Computed values

Compound; System; Functional; Remark; Result
monoclinic HfO2 (-111) surface after fluorination (18.3 × 10¹⁴ F atoms/cm²); C atom (bonded to 2 H, C and S) of intact adsorbed EtSH, areal coverage of 0.76 per square nanometer; PBEsol ΔSCF on r²SCAN+rVV10 geometries; "not checked against measurements; the surface is metastable, as it has a lower form; a bond of the surface opens"; core-level C 1s binding-energy shift (relative to C bonded to 2 H, C and S in gaseous EtSH) -0.09 eV
adsorbate-free (111) surface of CoSi2 with Si/Co/Si as its top three atomic layers; C atom (bonded to O and 2 C, and to Co of the surface) of intact adsorbed hexafluoroacetylacetone (enol), areal coverage of 0.91 per square nanometer; r²SCAN ΔSCF on r²SCAN+rVV10 geometries; not checked against measurements; "core-level C 1s binding-energy shift (relative to C bonded to O and 2 C in gaseous Hhfac, 1.23, 1.43 and 1.54 Å from its heavy neighbours, after adding the adsorbate-free surface's work function) -3.41 eV; initial-state part of the C 1s shift (relative to C bonded to O and 2 C in gaseous Hhfac, 1.23, 1.43 and 1.54 Å from its heavy neighbours, after adding the adsorbate-free surface's work function) -0.24 eV; final-state (screening) part of the C 1s shift (relative to C bonded to O and 2 C in gaseous Hhfac, 1.23, 1.43 and 1.54 Å from its heavy neighbours, after adding the adsorbate-free surface's work function) -3.17 eV"
bare RuAl (110) substrate; "C atom (in C2H7NSi; bonded to 3 H and N; one of 2 alike) of reacted SiH3(NMe2) (split into C2H7NSi (on Al and Ru) and 2 × H (on Ru)), areal coverage of 1.00 per square nanometer"; r²SCAN ΔSCF on r²SCAN+rVV10 geometries; "not checked against measurements; other products may be lower"; "core-level C 1s binding-energy shift (relative to C bonded to 3 H and N in gaseous SiH3(NMe2), after adding the adsorbate-free surface's work function) -1.49 eV; initial-state part of the C 1s shift (relative to C bonded to 3 H and N in gaseous SiH3(NMe2), after adding the adsorbate-free surface's work function) 0.80 eV; final-state (screening) part of the C 1s shift (relative to C bonded to 3 H and N in gaseous SiH3(NMe2), after adding the adsorbate-free surface's work function) -2.29 eV"
a-SiO2 (4.1 Si-CH3/nm²); "C atom (in a molecule with no bond to the surface; bonded to 3 H and C; one of 4 alike) of intact adsorbed Hf(NEtMe)4, areal coverage of 0.69 per square nanometer"; PBEsol ΔSCF on r²SCAN+rVV10 geometries; "not checked against measurements; one small patch, and a learned potential made the glass"; core-level C 1s binding-energy shift (relative to C bonded to 3 H and C in gaseous Hf(NEtMe)4) -0.82 eV
bare Si(100), with buckled dimers (p(2×2)); "C atom (bonded to H and 2 C, and to Si of the surface; one of 2 alike) of intact adsorbed MgCp2, coverage 0.85 per nm²"; r²SCAN ΔSCF on r²SCAN+rVV10 geometries; "not checked against measurements; partly dissociated, with a bond stretched by over 18%"; "core-level C 1s binding-energy shift (relative to C bonded to H, 2 C and Mg in gaseous MgCp2) -0.07 eV; initial-state part of the C 1s shift (relative to C bonded to H, 2 C and Mg in gaseous MgCp2) 1.84 eV; final-state (screening) part of the C 1s shift (relative to C bonded to H, 2 C and Mg in gaseous MgCp2) -1.91 eV"
bare Mo(110); "C atom (in C2H4; bonded to 2 H and C, and to 2 Mo of the surface) of the adsorbed product of the step Et* → CH2=CH2* + H* (earlier: Et is adsorbed alone), coverage 0.89 per nm²"; RPBE ΔSCF on r²SCAN+rVV10 geometries; "not checked against measurements; the product may have lower forms"; core-level C 1s binding-energy shift (relative to C bonded to 3 H and C in gaseous C2H6, after adding the adsorbate-free surface's work function) -2.23 eV
amorphous Al2O3 surface with F at an areal density of 7.2 atoms/nm²; "C atom (bonded to O and 2 C; one of 2 alike) of intact adsorbed acetylacetone (enol), areal coverage of 0.90 per square nanometer"; HSE06 ΔSCF on r²SCAN+rVV10 geometries; "not checked against measurements; one small patch, and a learned potential made the glass; the surface is metastable, as it has a lower form; less sure, as electrons probably drifted into a level that the hole pulls down"; core-level C 1s binding-energy shift (relative to C bonded to O and 2 C in gaseous Hacac, 1.25, 1.43 and 1.50 Å from its heavy neighbours) 1.10 eV
adsorbate-free Ru(0001); "C atom (bonded to 2 H, N and C; one of 2 alike) of intact adsorbed trimethyl(pyrrolidino)silane, areal coverage of 0.99 per square nanometer"; PBEsol ΔSCF on r²SCAN+rVV10 geometries; not checked against measurements; core-level C 1s binding-energy shift (relative to C bonded to 2 H, N and C in gaseous SiMe3(NC4H8), after adding the adsorbate-free surface's work function) -0.38 eV
bare NiSi(010), in the setting Pnma, whose b is the shortest axis; C atom (bonded to H, C and S, and to Ni of the surface) of intact adsorbed thiophene, coverage 0.89 per nm²; RPBE ΔSCF on r²SCAN+rVV10 geometries; "not checked against measurements; the thin slab distorts; the surface is metastable, as it has a lower form"; core-level C 1s binding-energy shift (relative to C bonded to H, C and S in gaseous thiophene, after adding the adsorbate-free surface's work function) -1.22 eV
β-Si3N4(0001) with 6.0 NH2 and 6.0 NH per nm²; "C atom (in C3H12HfN3; bonded to 3 H and C) of the adsorbed product of the step N-Hf(NH2)(NEtMe)2* + NH3 → N-Hf(NH2)2(NEtMe)* + HNEtMe (earlier: Hf(NEtMe)4 binds at N-H and loses NEtMe as HNEtMe, then NH3 replaces the grafted group's NEtMe with NH2, releasing HNEtMe), coverage 0.67 per nm²"; PBEsol ΔSCF on r²SCAN+rVV10 geometries; "not checked against measurements; the product may have lower forms"; core-level C 1s binding-energy shift (relative to C bonded to 3 H and C in gaseous Hf(NEtMe)4) -1.61 eV
surface-hydroxylated m-ZrO2(-111) (4.5 OH_br/nm²); "C atom (in C6H6N; bonded to H and 2 C, and to Zr of the surface) of the adsorbed product of the step OH* + aniline → NHPh* + H2O, areal coverage of 0.75 per square nanometer"; PBEsol ΔSCF on r²SCAN+rVV10 geometries; "not checked against measurements; the product may have lower forms"; core-level C 1s binding-energy shift (relative to C bonded to H and 2 C in gaseous aniline, 1.39 and 1.40 Å from its heavy neighbours) -1.40 eV
Ir(111), with a quarter layer of O in fcc hollows (2×2); "C atom (in C4H12NSi; bonded to 3 H and Si; one of 2 alike) of reacted SiMe3(NMe2) (split into C4H12NSi (on Ir and O) and CH3 (on O)), coverage 0.98 per nm²"; r²SCAN ΔSCF on r²SCAN+rVV10 geometries; "not checked against measurements; other products may be lower; the hole is probably overscreened in this small cell"; "core-level C 1s binding-energy shift (relative to C bonded to 3 H and Si in gaseous SiMe3(NMe2), after adding the adsorbate-free surface's work function) 0.19 eV; final-state (screening) part of the C 1s shift (relative to C bonded to 3 H and Si in gaseous SiMe3(NMe2), after adding the adsorbate-free surface's work function) -1.78 eV"
adsorbate-free W(110); "C atom (in C4H9S; bonded to 3 H and C) of reacted BuSH (split into C4H9S (on W) and H (on W)), areal coverage of 0.88 per square nanometer"; r²SCAN ΔSCF on r²SCAN+rVV10 geometries; "not checked against measurements; other products may be lower"; "core-level C 1s binding-energy shift (relative to C bonded to 3 H and C in gaseous BuSH, after adding the adsorbate-free surface's work function) -0.95 eV; initial-state part of the C 1s shift (relative to C bonded to 3 H and C in gaseous BuSH, after adding the adsorbate-free surface's work function) 0.86 eV; final-state (screening) part of the C 1s shift (relative to C bonded to 3 H and C in gaseous BuSH, after adding the adsorbate-free surface's work function) -1.81 eV"
nitrided 4H-SiC/SiO2 stack with (0001) and (000-1) interfaces; "C atom (bonded to 2 O at 1.37 to 1.39 Å and 2 Si at 1.90 to 1.92 Å; bonded to the added O; 0.5 Å into the 4H-SiC from the interface at the C face (000-1) of 4H-SiC) at interstitial O (charge 0; 0.5 Å into the 4H-SiC from the interface at the C face (000-1) of 4H-SiC) in a stack"; r²SCAN ΔSCF on HSE06 geometries; "atoms' shifts narrowly missed their lab check; one small model of the interface; a lower structure may be missing"; core-level C 1s binding-energy shift (relative to the mean line inside the 4H-SiC without the defect) 3.84 eV
AlN(0001) with NH3 adsorbed on a quarter of the first-layer Al atoms and NH2 on all the others; "C atom (in CHF2; bonded to H and 2 F, and to N of the surface) of reacted CF2 (turned into CHF2 (with H from the slab, on N)), areal coverage of 1.00 per square nanometer"; PBEsol ΔSCF on r²SCAN+rVV10 geometries; "not checked against measurements; the slab has an unscreened polarization field; other products may be lower"; core-level C 1s binding-energy shift (relative to C bonded to 2 F in gaseous CF2) -4.56 eV
adsorbate-free Cu(111); "C atom (bonded to N and 2 C; C-N 1.37 Å, C-C 1.40 to 1.41 Å) of intact adsorbed benzotriazole, areal coverage of 1.14 per square nanometer"; PBEsol ΔSCF on r²SCAN+rVV10 geometries; not checked against measurements; core-level C 1s binding-energy shift (relative to C bonded to N and 2 C in gaseous benzotriazole, 1.38, 1.40 and 1.41 Å from its heavy neighbours, after adding the adsorbate-free surface's work function) -0.54 eV
adsorbate-free Rh(111); C atom (bonded to 3 F, and to Rh of the surface) of intact adsorbed CF3, areal coverage of 1.01 per square nanometer; PBEsol ΔSCF on r²SCAN+rVV10 geometries; not checked against measurements; core-level C 1s binding-energy shift (relative to C bonded to 4 H in gaseous CH4, after adding the adsorbate-free surface's work function) 3.62 eV